According to PBEsol, NaPuCO5 (P63/mmc) has a mean electron effective mass of 4.72 m_e.
At the r2SCAN+D3(BJ) level, C6H11NO2 (Pna21) (at 8 GPa) shows a mean electron effective mass of 1.80 m_e.
According to PBEsol, Al6Si5 (R-3c) (+1% uniaxial strain along [0001]) has a mean electron effective mass of 0.25 m_e.
At the LMBJ level, BeSe (P-3m1) shows a mean electron effective mass of 0.50 m_e.
At the rVV10 level, C8H7NSe2 (P21) shows a mean electron effective mass of 5.34 m_e.
At the r2SCAN+D3(BJ) level, TlInCl6 (C2) (-3.6% biaxial strain in the (001) plane, other dimensions held) shows a mean electron effective mass of 0.78 m_e.
According to PBEsol, Be3Zn3S4Te2 (P3m1) has a mean electron effective mass of 0.22 m_e.
According to LDA, Cd3SSe2 (P3m1) has a mean electron effective mass of 0.06 m_e.
According to SCAN, Rb2SeBr6 (Fm-3m) (on the lattice of Rb2SeCl6) has a mean electron effective mass of 0.26 m_e.
According to r2SCAN, La2Hf2O5Se2 (I4/mmm) (+0.75% biaxial strain in the (001) plane) has a mean electron effective mass of 0.62 m_e.
According to r2SCAN, Zn2SeO (P-4m2) has a mean electron effective mass of 0.13 m_e.
According to PBEsol, Li3NbS2Se2 (Cc) (Cc order with 67% unlike pairs) has a mean electron effective mass of 1.70 m_e.
According to PBEsol, ordered Al0.5Ga0.5TaO4 (Cm) (remark: doubtful) has a mean electron effective mass of 1.33 m_e.
At the mBJ level, wolframite InTaO4 (-2% biaxial strain in the (010) plane) shows a mean electron effective mass of 1.23 m_e.
According to r2SCAN, AuTaBr6 (R-3) has a mean electron effective mass of 0.80 m_e.
At the PBEsol level, ZrMnO4 (P21/c) (at 6 GPa) (remark: doubtful) shows a mean electron effective mass of 0.67 m_e.